Calculated properties

gas-phase reaction CoCp(CO) + Si(OH)(NH2)3 → CoH(OSi(NH2)3)Cp(CO), second reactant: a molecular model of a silanol on nitride; surface modeled: silicon nitride | ωB97X-D3(BJ) | net atomic charge of Co in the product from Hirshfeld population analysis 0.13 e
the gas-phase oxidative addition Co(CO)2(NO) + HI → CoHI(CO)2(NO) | ωB97X-D3(BJ) (remark: spin-contaminated; the path may end in a higher isomer of the product) | net atomic charge of Co in the product from Hirshfeld population analysis -0.01 e
gas-phase reaction CoCp(CO) + Si(NH2)(OSiH3)3 → CoH(NHSi(OSiH3)3)Cp(CO), second reactant: a molecular model of an amino group on oxide; surface modeled: silicon oxynitride | ωB97X-D3(BJ) | net atomic charge of Co in the product from Hirshfeld population analysis 0.11 e
formation of Co(NH<sub>2</sub>)<sub>2</sub>(CO)<sub>3</sub> from Co(CO)<sub>3</sub> and N<sub>2</sub>H<sub>4</sub> by gas-phase oxidative addition | ωB97X-D3(BJ) | net atomic charge of Co in the product from Hirshfeld population analysis 0.10 e